{"formula": "Ag6 Cl8 Cu1", "sg": "P-1", "xc": "r2SCAN+U+rVV10", "average Bader volume per Ag atom [Å^3]": 19.1, "average Bader volume per Cu atom [Å^3]": 11.4, "average Bader volume per Cl atom [Å^3]": 25.0}
{"formula": "Hf4 Nb1 Sn3", "sg": "I4/mcm", "xc": "r²SCAN", "average Bader volume per Hf atom [Å^3]": 17.6, "average Bader volume per Nb atom [Å^3]": 18.5, "average Bader volume per Sn atom [Å^3]": 26.9}
{"formula": "C5H8ClN3", "sg": "C2/m", "xc": "r2SCAN+rVV10", "average Bader volume per C atom [Å^3]": 9.2, "average Bader volume per H atom [Å^3]": 4.3, "average Bader volume per N atom [Å^3]": 14.8, "average Bader volume per Cl atom [Å^3]": 33.0}
{"formula": "Eu1 Fe2 Si2", "sg": "I4/mmm", "xc": "r²SCAN", "average Bader volume per Eu atom [Å^3]": 17.6, "average Bader volume per Fe atom [Å^3]": 13.6, "average Bader volume per Si atom [Å^3]": 18.3}
{"formula": "Ga9 Pt4 Y11", "sg": "Cmmm", "xc": "r²SCAN", "average Bader volume per Y atom [Å^3]": 16.4, "average Bader volume per Pt atom [Å^3]": 26.9, "average Bader volume per Ga atom [Å^3]": 27.0}
{"formula": "Cm2B4O9", "sg": "P-1", "xc": "r²SCAN", "average Bader volume of Cm [Å^3]": 16.3, "average Bader volume per B atom [Å^3]": 1.2, "average Bader volume per O atom [Å^3]": 12.2}
{"formula": "C1 In1 Sc2 Y1", "sg": "P4/mmm", "xc": "r²SCAN", "average Bader volume per Y atom [Å^3]": 15.9, "average Bader volume per Sc atom [Å^3]": 12.6, "average Bader volume per In atom [Å^3]": 42.4, "average Bader volume per C atom [Å^3]": 18.9}
{"formula": "Mn1 Sr2 Te3", "sg": "Pnma", "xc": "r2SCAN+rVV10", "average Bader volume per Sr atom [Å^3]": 20.9, "average Bader volume per Mn atom [Å^3]": 15.8, "average Bader volume per Te atom [Å^3]": 46.7}